With DFT (PBEsol), we obtain for intermetallic LaMn4Al8 in #139 (-0.75% (001) biaxial strain) a V/N of 15.2 Å³/atom.
With SCAN, we obtain for CrTi2ZrN4 (chromium titanium zirconium nitride) in #10 a magnetization M of 0.01 Bohr magnetons per atom.